{"formula": "amorphous InGaZnO4 of low density (4.75 g/cm³)", "case": "O atom (bonded to 2 In and 1 Ga; 3.57 Å from the defect) at interstitial H (charge +1; as a hydroxyl; nearest metals In at 2.5 Å, In at 2.6 Å, In at 2.7 Å, Zn at 2.9 Å and Ga at 3.2 Å)", "xc": "LAK on r2SCAN geometries", "remark": "such values missed their lab check; a learned potential made the glass", "¹⁷O C_Q [MHz]": 4.51}